{"formula": "titanium nitride", "sg": "Fm-3m", "case": "(7 11 9) facet, N-ended (111) vicinal, unreconstructed, ground-state edge termination (PBEsol, chemical potentials halfway between the elemental limits), lowest-coordinated N with CN = 3, 1 N atom missing per step period relative to bulk plus terraces", "xc": "RPBE on rescaled PBEsol geometries", "remark": "not checked against measurements; a single point with large forces left, so relaxing it would change the energy", "surface energy γ (chemical potentials midway between the pure elements' limits) [J/m2]": 2.52}
{"formula": "cobalt", "sg": "Fm-3m", "case": "(221) facet, vicinal to (111), no surface reconstruction", "xc": "LDA on rescaled PBEsol geometries", "remark": "not checked against measurements", "surface energy γ [J/m2]": 3.03, "lab value": "Co (Fm-3m): mean surface energy 2.282 J/m² (high temperature, near melting point)"}
{"formula": "c-CeO2(100) (fluorite, Fm-3m, free-standing slab, 6 cation layers)", "case": "HF uptake: 1 per 29 Å² per face", "xc": "r2SCAN on r2SCAN+rVV10 geometries", "remark": "not checked against measurements", "surface energy γ (mean of both faces, relative to the crystal and free HF at 0 K) [J/m2]": 0.46, "ΔE relative to bulk Fm-3m fluorite and free HF (0 K) [meV per cation]": 139.6, "[E(slab + n HF) − E(bare slab) − n E(HF)]/n [eV]": -2.239}
{"formula": "substrate-free film of 6 cation layers cut parallel to (100) from crystalline GeO2 of the α-PbO2 structure type (Pbcn)", "case": "planes indexed using lattice constants 4.3, 5.3, 4.8 Å, after adsorption of 3 H2O on each face of the 25 Å² cell", "xc": "r2SCAN+rVV10", "remark": "this method missed its lab check", "surface energy γ (mean of both faces, relative to the crystal and free H2O at 0 K) [J/m2]": -0.69, "[E(slab + n H2O) − E(bare slab) − n E(H2O)]/n [eV]": -1.477}
{"formula": "free-standing (001) slab of tetragonal (P42/nmc) Hf0.5Zr0.5O2 with 6 cation layers", "case": "3.6 × 3.6 × 5.2 Å cell setting, Hf/Zr ordered in alternate layers, 1 excess O bound as peroxide per 26 Å² of each surface", "xc": "one-shot HSE06 on r2SCAN+rVV10 orbitals and geometries", "remark": "not checked against measurements; it may have no barrier to the lower form; only metastable", "surface energy γ (mean of both faces, relative to the crystal and free O2 at 0 K) [J/m2]": 1.45, "E − E_ref (ref.: bulk monoclinic P21/c with isolated O2 at 0 K) [meV per cation]": 512.5}
{"formula": "unsupported (01-11) film of hexagonal (P-3m1) La2O3, 6 cation layers thick", "case": "3 HF adsorbed per side per 55 Å², (2×1) surface unit cell, indices of the 3.9 × 3.9 × 6.1 Å bulk cell", "xc": "r2SCAN on r2SCAN+rVV10 geometries", "remark": "not checked against measurements", "surface energy γ (mean of both faces, relative to the crystal and free HF at 0 K) [J/m2]": -1.07, "energy with respect to hexagonal bulk (P-3m1) and isolated HF molecules at 0 K [meV per cation]": -305.5, "[E(slab + n HF) − E(bare slab) − n E(HF)]/n [eV]": -2.077}
{"formula": "unsupported (211) nanosheet comprising 2 cationic layers of antipolar Pbca-HfO2", "case": "10.0 x 5.2 x 5.0 Å reference cell for hkl, uncovered surfaces", "xc": "r2SCAN+rVV10", "remark": "not checked against measurements; it may have no barrier to the lower form; only metastable", "surface energy γ (mean of both faces) [J/m2]": 1.62, "ΔE vs. bulk monoclinic (P21/c) [meV per cation]": 1155.6, "ΔE above the lowest-energy configuration found for the same film [meV per cation]": 42, "absolute difference in E_vac between the top and bottom surfaces [eV]": 0.00}